Computed values

Q: What does DFT-PBEsol give for neutral V(Cl) (4-fold site) in a sheet of LiZnCl3 (40-atom cell) (remark: doubtful)?
A: The CBM depth below vacuum is 3.98 eV.

Task: estimate the DFT-PBEsol result for a (10-10)-oriented slab of Sr5Mg (about 12 Å thick ({11-20} on the underlying hexagonal axes), with Ca for the outermost Sr).
Answer: mean nearest-neighbour (NN) spacing 3.771 Å, thickness between the outermost atoms 9.987 Å and nearest-neighbor distance between a substituted site and the rest of the film 3.592 Å

Task: estimate the r2SCAN+SOC result for neutral V(Mo) (site 1 of 2) in ZrWMo2S8 (#156) (36-atom cell, from the pure elements) (remark: doubtful: it includes the strain energy of another functional's geometry).
Answer: energy of formation 6.04 eV

Task: estimate the DFT-PBEsol result for the (11-20) BaAgF6 surface (#166) (11.3 Å film).
Answer: γ_surf 0.15 J m⁻²

Task: estimate the vdW-DF2 result for CoPd2 (C2/m).
Answer: net spin moment 0.85 μ_B/atom

Task: estimate the r2SCAN+D3(BJ) result for Ge(Sb) in Nb2CSb (#166) (1 in 13) (remark: doubtful).
Answer: ΔE_sub 0.14 eV

Task: estimate the DFT-PBEsol result for Bi substituting for Se in AgInSe2 (R-3m) (1 in 26).
Answer: N(E) within ~0.4 eV of EF 0.331 states/eV per atom

Task: estimate the TM result for Fe(B) (6-fold site) in MgB4 (#62) (1 in 32) (remark: doubtful).
Answer: ΔE_sub 2.80 eV